Simulation summary

According to revTPSS, Pb4Sn4S2TeSe5 [Pm] (remark: doubtful: it includes the strain energy of another functional's geometry) has a mixing enthalpy with respect to R-3m Pb2Sn2SSe3 and R-3m Pb2Sn2STe3 of 9.755 meV per atom. According to vdW-DF3-opt1, Pb4Sn4S2Te5Se [P2/m] has a mixing enthalpy with respect to R-3m Pb2Sn2SSe3 and R-3m Pb2Sn2STe3 of 5.548 meV per atom.